Computed values

When a surface Mg atom (bonded to H and 5 O; level with the adsorbate-free surface's top heavy atom; one of 2 alike) beside intact adsorbed SiH3(NiPr2) on bare MgO (100) substrate (adsorbed at an areal density of 0.71/nm²) is calculated with PBEsol ΔSCF on r²SCAN+rVV10 geometries (remark: its lab check passed, but had no case like this), the magnesium 2p3/2 core-electron binding energy shift (ΔCEBE) from the same level in the substrate is 0.42 eV.